Simulation summary

Compound	Symmetry	System	Method	Energy of the first plasmon for the polarisation of highest conductivity or averaged over polarisations [eV]
SrSb₃	No. 221	wavelength: 532, thickness: 10	PBEsol, for the best-conducting or the mean polarisation	13.98